Computed values

At the revPBE level, Ti [Fm-3m] shows a density of states within about 0.2 eV of the Fermi level of 1.772 states/eV per atom and a mean Fermi velocity of 3.246 10⁵ m/s.

According to revPBE+D3(BJ), AuIn(110) surface [P4/mmm] (7.8-Å-thick slab) (remark: doubtful) has a density of states within about 0.2 eV of the Fermi level of 0.312 states/eV per atom.

According to PBE, TiCo2Al [P4/mmm] has a density of states within about 0.2 eV of the Fermi level of 0.699 states/eV per atom and a mean Fermi velocity of 2.773 10⁵ m/s.

At the optB88-vdW level, 1T-TiSe2 shows a density of states within about 0.2 eV of the Fermi level of 0.258 states/eV per atom and a mean Fermi velocity of 3.244 10⁵ m/s.

At the PW91 level, 4H hexagonal Ag(0001) surface (11.9-Å-thick slab) shows a density of states within about 0.2 eV of the Fermi level of 0.287 states/eV per atom.

At the PBEsol level, Y2AlSi2(100) surface [Immm] (6.1-Å-thick slab) (remark: doubtful) shows a density of states within about 0.2 eV of the Fermi level of 0.706 states/eV per atom.

At the LDA level, a (100)-oriented film of ordered PtGe0.5Si0.5 (~7 Å thick, indexed on the ordered crystal's axes) shows a density of states within about 0.2 eV of the Fermi level of 0.393 states/eV per atom.

According to PBEsol, ordered Si0.5Sn0.25Ge0.25(110) surface [P4/mmm] (5.4-Å-thick slab) (remark: doubtful) has a density of states within about 0.2 eV of the Fermi level of 0.377 states/eV per atom.

According to r2SCAN, LaPd2Zn [P63/mmc] has a density of states within about 0.2 eV of the Fermi level of 0.403 states/eV per atom.

At the LDA level, the (110) surface of fluorite-type LaH2 [Fm-3m] (5.9 Å film) shows a density of states within about 0.2 eV of the Fermi level of 0.404 states/eV per atom.

According to LDA, Ag2F(10-10) surface [P-3m1] (5.0-Å-thick slab) has a density of states within about 0.2 eV of the Fermi level of 0.177 states/eV per atom.

At the PBE level, CuRu3 [Pm-3m] shows a density of states within about 0.2 eV of the Fermi level of 1.397 states/eV per atom, a mean Fermi velocity of 3.311 10⁵ m/s, a spin polarisation near the Fermi level of 9.39 % and a largest spin moment on one atom of 0.472 μB.